First-principles data

formula & case & method & remark & result \\
\hline
isolated slab with 8 metal-atom layers built from bulk ferroelectric Pca21 HfO$_{2}$ in the (110) orientation & polar c axis, coverage of 1 HF per 36 Å² on each face & one-shot HSE06 on r2SCAN+rVV10 orbitals and geometries & this method missed its lab check; sensitive to the arrangement of H; the k-mesh can miss a band edge & mean bulk-based ionization potential (IP) of the top and bottom surfaces 8.40 eV \\
freestanding Hf$_{0.5}$Zr$_{0.5}$O$_{2}$ membrane with (011) faces and 8 cation layers, derived from the monoclinic P21/c polymorph & clean slab, Hf planes alternating with Zr planes, in-plane lattice optimized, areas referred to the as-cut slab & r2SCAN+rVV10 & not checked against measurements; the k-mesh can miss a band edge & ionisation energy I (mean of top and bottom faces) 6.42 eV; electron affinity E$_{vac}$ − E$_{C}$ (avg. of both sides) 2.13 eV; computed band gap E$_{g}$ (counting any surface states) 4.3 eV \\